Formula & Space group & Case & Theory & Remark & Result \\
\hline
gas-phase reaction SiBrCl3 → SiBrCl2 + Cl & - & - & ωB97M(2)//PBE0-D3(BJ) & not checked against measurements & reaction enthalpy at 298 K 452.5 kJ/mol \\
a bilayer of WSSe (Se-W-S from the bottom) on MoSe2 sliding from AbA BcB to AbA CaC stacking & - & sites lettered from the bottom, anions in capitals, strained to a common lattice & r2SCAN+rVV10 & not checked against measurements & AbA CaC interlayer binding energy 21.25 meV/Å²; activation barrier Ea for lateral sliding from the AbA CaC stacking order 14.37 meV per unit cell; interlayer sliding barrier per unit area starting from the AbA CaC configuration 1.555 meV/Å²; sliding barrier (out of AbA BcB stacking) 13.15 meV per unit cell; peak shear stress between the layers on leaving the AbA CaC registry 411 MPa \\
dissociative electron capture by gaseous RuO2F to give RuO2 + F⁻ & - & - & r2SCAN-D4//ωB97X-D3(BJ) & not checked against measurements & reaction threshold energy from thermochemistry at 0 K 1.41 eV \\
SiC & P63mc & recoiling Si atom, 4H polytype, on one of the polytype's inequivalent sites, bonded to 4 C, 192-atom cell at 0 K, kicked about 3° off the line of one of its bonds, away from that neighbour, 69° from pointing at a bonded neighbour, 69° from the c axis, on a line that passes 1.6 Å from the C atom 3.2 Å ahead, one trajectory after a recoil of 24.8 eV & r2SCAN molecular dynamics & - & PE at 3.45 fs, referenced to the perfect lattice 1.79 eV; PE at 5.18 fs, referenced to the perfect lattice 3.28 eV; PE at 7.87 fs, referenced to the perfect lattice 5.52 eV; PE at 11.68 fs, referenced to the perfect lattice 9.05 eV; PE at 17.05 fs, referenced to the perfect lattice 13.22 eV; PE at 25.52 fs, referenced to the perfect lattice 15.31 eV \\
hydroxylated anatase TiO2(001), with 4.7 terminal OH per nm² & - & reaction O-H* + SiCl4 → O-SiCl3* + HCl (first ligand exchange), 1.28 nm² cell & ωB97M-V//r2SCAN+rVV10 & not checked against measurements; a more strongly bound state lies off this path & adsorption energy of the reactant before it reacts (negative values mean binding) -0.51 eV \\
Si–Ca pair (neutral atoms, isolated) & - & lowest electronic state found, relative to the separate atoms & scalar-relativistic CCSD(T) & not checked against measurements & interatomic potential energy U(r) at r = 1.6 Å 7.749 eV; interatomic potential energy U(r) at r = 1.8 Å 4.039 eV; interatomic potential energy U(r) at r = 2 Å 2.123 eV; interatomic potential energy U(r) at r = 2.2 Å 0.349 eV; interatomic potential energy U(r) at r = 2.4 Å -0.691 eV \\
In3Mg & Pm-3m & (001) top surface, current along [100], single crystal with fully diffuse surfaces & r2SCAN + a Boltzmann size-effect model & not checked against measurements; its bulk resistivity comes from a calculation that missed its lab check & 295 K resistivity of a 5 nm-thick film 16.4 micro-ohm cm; 295 K resistivity of a 10 nm-thick film 12.4 micro-ohm cm; 295 K resistivity of a 20 nm-thick film 10.2 micro-ohm cm \\
a-HfO2/a-Al2O3 stack & - & O atom (bonded to 1 Al at 1.75 Å and 2 Hf at 2.01 to 2.56 Å; 3.1 Å from the defect's centre; 1.3 Å into the amorphous Al2O3 from the interface) at an O vacancy (charge 0; 0.5 Å into the amorphous Al2O3 from the interface) in a stack & r2SCAN ΔSCF on HSE06 geometries & atoms' shifts narrowly missed their lab check; one small model of the interface & O 1s binding energy shift with respect to the same atom without the defect -0.25 eV \\